DFT results

Compound & System & Theory & Remark & Thermochemical threshold energy at 0 K [eV] \\
\hline
electron-induced cleavage of a free H2NCH2CH2NH2 molecule into neutral NH2CH2CH2, the NH2⁺ fragment ion and 2 outgoing electrons & parent molecule: ethylenediamine & PBE0-D3(BJ)//ωB97X-D3(BJ) & - & 14.64 \\
the gas-phase dissociative electron attachment e⁻ + EtOH → CH3CHOH⁻ + H & parent molecule: ethanol & ωB97M-V//ωB97X-D3(BJ) & not checked against measurements & 4.27 \\